With r2SCAN+rVV10, we obtain for ordered MgTe0.25Se0.75 (R3m, no. 160) a net magnetic moment of 0.0 μB/atom.
With r2SCAN, we obtain for Ba4CuAsS3 (P63/mmc, no. 194) a net magnetic moment of 0.0 μB/atom.